Sc2AlIn3N6 (No. 1), external pressure of 7.5 GPa by DFT (LDA) → calculated direct band gap 1.826 eV